Computed values

Crystal & Space group & System & Functional & Remark & Result \\
\hline
Hf3N2O3 & No. 63 & Y at the Hf position (next to 2 N and 4 O), 1 in 12 & PBEsol & - & lattice constant a 4.020 Å; lattice constant b 10.53 Å; lattice constant c 10.61 Å; mean distance from the doped site to its 6 nearest neighbours 2.242 Å; change in volume per atom 1.570 % \\
Cu2In2SSe3 & No. 5 & - & PBE & - & mean distance from Se to its 4 nearest neighbours 2.553 Å \\
Hf4CN3 & No. 221 & neutral N on the C site, 32-atom cell, from the pure elements & r2SCAN & - & formation energy -1.32 eV \\
HfSiO4 & I41/amd & (110) surface, 7.0 Å film & PBEsol & - & calculated smallest direct gap 4.107 eV \\
InAlSb2 & No. 160 & - & PET-MAD-S 1.6 (machine-learned potential) & - & formation energy -0.24 eV per atom \\
InGaSe2 & P-3m1 & - & PBEsol+D3(BJ) & doubtful: it includes the strain energy of another functional's geometry & formation energy -0.43 eV per atom \\
L12 TiZn3 & No. 221 & (111) surface plane, 6.7 Å film & PBEsol & - & mean distance to the nearest neighbour 2.678 Å; distance between the film's outermost nuclei 4.472 Å; shortest distance between two atoms 2.647 Å \\
RbCuBr3 & No. 60 & (010) surface plane, 18.3 Å film & PBEsol & not the ground state & surface energy 0.09 J/m² \\
La2FeAlO6 & No. 148 & (11-20) surface plane, 11.1 Å film & PBE & not the ground state & electron affinity 4.47 eV \\
GaAlNP & No. 156 & - & SevenNet-0 (machine-learned potential) & - & lowest optical phonon at the zone centre (negative if imaginary) 114.3 cm⁻¹ \\
HfTiGe2Si2 & F222 & - & PET-OMat-S (machine-learned potential) & - & bulk modulus 122 GPa \\
GaAl2Sb3 & - & thin (11-20)-oriented layer, about 9 Å thick ({110} on the underlying cubic axes), with P for the outermost Sb & PBEsol & - & electron affinity 4.44 eV \\